Calculated properties

formula; space group; case; method; remark; result
TiNbCo2Si4; P-4m2; -; DFT (LDA); doubtful: it includes the strain energy of another functional's geometry; ΔHf -0.49 eV per atom
AgAuNiSn; P3m1; -; DFT-PBEsol; -; volume per atom 17.0 A^3/atom
AgCu8; P-31m; -; OFR2; doubtful: it includes the strain energy of another functional's geometry; ΔHf 0.05 eV per atom
VPt; Pm-3m; -; MACE-MPA-0 (machine-learned potential); -; ΔHf -0.21 eV per atom
FePtCu2; I-4m2; -; DFT (LDA); -; "electronic DOS in a window of about ±0.2 eV centered on the Fermi energy 0.756 states/eV per atom; average band velocity magnitude at EF 2.980 10⁵ m/s; near-EF spin polarization -58.63 %; VRH shear modulus G 70.76 GPa; Hill-averaged Young's modulus 191.7 GPa; single-crystal elastic constant C11 268.9 GPa"
ZrTi2Se6; C2/m; (001) plane strained biaxially by +2%, remaining dimensions unchanged; r2SCAN+D3(BJ); doubtful: the gap is so narrow that the bands may be crossed or inverted; theoretical minimum vertical band gap 0.149 eV
TaPd; P4/mmm; -; DFT-PBEsol; -; ΘD (elastic) 317.9 K
Ca2Ir4ZnSn3; P-4m2; -; PET-OMAD-S (machine-learned potential); -; minimum optical phonon frequency ω_min at the Γ point (imaginary modes negative) 34.65 cm-1